Within BEEF-vdW, a boron-for-zinc substitution in ZnHgSe2 (P-4m2) (1/8 substitution) is found to have a substitution energy E_sub of 2.71 eV.
Within r²SCAN, In substituting for Sc in rock-salt ScSe (Fm-3m) (1 in 16) (remark: doubtful: it includes the strain energy of another functional's geometry) is found to have a substitution energy E_sub of 2.79 eV.
Within PET-OMat-S+D3(BJ) (machine-learned potential), Al substituting for Zn (next to 2 Br and 2 Cl) in Zn2Cl3Br (Pmm2) (1 in 8) is found to have a substitution energy E_sub of 0.58 eV.
Sb_Ti in rhombohedral Ag3TiF7 (R3m, #160) (1 in 4) was studied in HSE06 (remark: doubtful: it includes the strain energy of another functional's geometry), where its substitution energy E_sub equals 6.99 eV.
Within SevenNet-l3i5 (machine-learned potential), H substituting for O in CaZrTeO6 (P312) (1 in 18) is found to have a substitution energy E_sub of 3.43 eV.
Within HSE06, Hf_Sc (next to 2 Cu and 10 Ga) in monoclinic Sc3Cu2Ga9 (C2/m, #12) (1 in 6) (remark: doubtful: it includes the strain energy of another functional's geometry) is found to have a substitution energy E_sub of 0.80 eV.
Substitutional K on the Rb site in BeRbCl3 (No. 12) (1/6 substitution) was studied in r2SCAN+D4, where its substitution energy E_sub equals 0.13 eV.
Sc_Ca (4-fold site) in orthorhombic Ca4PdN2 (Cmcm, #63) (1 in 16) was studied in PBEsol, where its substitution energy E_sub equals -0.69 eV.
Within r²SCAN, Cu substituting for Ca in CaMnF6 (R-3) (1 in 4) is found to have a substitution energy E_sub of 8.11 eV.
Within PET-OMat-S (machine-learned potential), Sn_Nb (site 3 of 7) in orthorhombic Ti3Nb13 (Amm2, #38) (1 in 26) is found to have a substitution energy E_sub of -0.71 eV.
Within rev-vdW-DF2, Sc substituting for Zr in Hf2ZrC2 (R-3m) (1 in 7) (remark: doubtful: it includes the strain energy of another functional's geometry) is found to have a substitution energy E_sub of 0.67 eV.
Hg substituting for Cu (site 1 of 2) in Cu2InAlS3Se (P1) (1 in 8) was studied in PBEsol, where its substitution energy E_sub equals 1.51 eV.